compound	system	functional	d(Cu_ads–Al_surf), shortest [Å]	shortest Cu_ads–Cu_surf distance [Å]	d(O_ads–Al_surf), shortest [Å]	d(C_ads–Cu_surf), shortest [Å]	d_Cu–O of the adsorbed species [Å]	d_max(O-C) within the adsorbate [Å]
Cu(hfac) adsorbed on Al/Cu-terminated θ-CuAl2(101)	hfac: hexafluoroacetylacetonate	rev-vdW-DF2	2.45	2.50	1.77	2.06	2.08	1.47